DFT results

Compound & Method & Remark & n-type Schottky barrier height [eV] & p-type Schottky barrier height [eV] \\
\hline
tetragonal FePt(001) on cubic MgAl$_2$O$_4$(110) & r2SCAN+rVV10 with HSE06 band edges & this method failed a lab check: a barrier's change between two metals on one substrate & 2.69 & 4.58 \\